{"compound": "3C-carborundum", "space_group": "F-43m", "system": "silicon-site potassium, charge state +1, 2 unpaired electrons, free-carrier scattering neglected, defect concentration 1 × 10²⁰ cm⁻³", "method": "r2SCAN + T-matrix and Boltzmann transport", "remark": "this method missed its lab check on dopants that give free carriers; the defect's scattering is probably a little low; leaves out scattering by the defect's spin or reorientation; may not be converged in the phonon mesh", "LTC at 300 K with a 20 nm boundary MFP [W/m-K]": 28.9, "LTC at 300 K with a 100 nm boundary MFP [W/m-K]": 61.2, "LTC at 300 K with a 1000 nm boundary MFP [W/m-K]": 98.3}